Calculated properties

With r2SCAN meta-GGA, we obtain for CaTi₂S₄ in No. 2 a net magnetic moment μ of 0.00 μB per atom. With r2SCAN+rVV10, for the best-conducting or the mean polarisation, we obtain for NiPo₂ in No. 164 a lowest plasmon excitation energy (polarization-averaged or polarized along the best-conducting direction) of 17.35 eV. With Boltzmann equation in PET-MAD, on a structure that the potential relaxed and DFT didn't, we obtain for shcherbinaite (V₂O₅) (temperature: 300) a fractional contribution of the wave-like channel to κ_ph at T = 300 K from the BTE using a machine-learning potential (MLP) of 6 %, a four-phonon scattering fraction for heat-carrying phonons at 300 K (BTE, MLIP) of 12 % and a MLIP-BTE mean free path Λ_50 at 50% thermal conductivity accumulation at 300 K of 13.9 nm. With r2SCAN meta-GGA, we obtain for ordered PbBr₀.₅Cl₁.₅ in No. 160 a r2SCAN electronic dielectric constant of 4.49. With r2SCAN meta-GGA, we obtain for Ac2Al2I in P63/mmc a phonon-limited electrical resistivity at 300 K in the lowest-resistivity direction of 22.12 micro-ohm cm, a maximum-to-minimum directional resistivity ratio of 13.53, a r2SCAN electron-phonon resistivity at 77 K in the Ziman approximation of 6.15 micro-ohm cm, a phonon-limited temperature coefficient of resistivity α (r2SCAN, 300 K) of 0.353 % per K, a Drude relaxation time at 300 K (r2SCAN) of 18.1 fs and a r2SCAN plasma frequency of 2.91 eV. With r2SCAN+rVV10, we obtain for CaMg₂As₂ in No. 164 an enthalpy of formation of -1.14 eV atom⁻¹. With r2SCAN, for one domain at 0 K, we obtain for 2H-SiC an unsigned longitudinal piezoelectric modulus d in the c direction of 0.6 pC/N. With r2SCAN meta-GGA, we obtain for KMgCl₃ in No. 127 a static relative permittivity of 10.2.